Computed values

r2SCAN+rVV10 gives Ba2AgAs3 (Fmmm) an average interband contribution to Im(ε) in the 800–2500 nm range of 10.

DFT-r2SCAN predicts that Pd6In2Bi (P-62m) has an average interband contribution to Im(ε) in the 800–2500 nm range of 38.

r2SCAN+rVV10 predicts that Ba2NiPd (R3m) has an average interband contribution to Im(ε) in the 800–2500 nm range of 19.

DFT-r2SCAN predicts that Zr3Rh7Si4 (C2/m) has an average interband contribution to Im(ε) in the 800–2500 nm range of 37.

DFT-r2SCAN predicts that Hf2InSb3 (P-4m2) has an average interband contribution to Im(ε) in the 800–2500 nm range of 22.

DFT-r2SCAN gives Ta2CrB6 (P6/mmm) an average interband contribution to Im(ε) in the 800–2500 nm range of 45.

DFT-r2SCAN gives Mg2NbRh4In (P4/mmm) an average interband contribution to Im(ε) in the 800–2500 nm range of 28.

DFT-r2SCAN gives LaRh (Cmcm) an average interband contribution to Im(ε) in the 800–2500 nm range of 38.